First-principles data

When Mn on Si's site in zinc-blende GeSi (F-43m) is calculated with r2SCAN, against HSE06's band edges, the acceptor ionisation energy (E_A − E_V) is 0.53 eV and the depth of the deepest CTL from the closest band edge is 0.53 eV.

When a neutral S monovacancy in ellisite (Tl3AsS3) (S-rich growth conditions) is calculated with r2SCAN meta-GGA, the formation enthalpy is 1.68 eV.

We ran r2SCAN meta-GGA on Ti2NiB2 (Cmmm, no. 65) and found that its mass density is 5.59 g/cm3, its energy above the convex hull of competing phases is 24 meV atom⁻¹, its cohesive energy E_c is 6.09 eV atom⁻¹ and its DOS(E_F) is 0.55 per eV per atom.

When Ga in an interstitial position in ThFeAsN (P4/nmm, no. 129) is calculated with r2SCAN meta-GGA, the partial atomic volume of a single added Ga atom is 24.8 Å3 and the M_tot(host cell + one Ga atom) − M_tot(host cell) is 1 μB.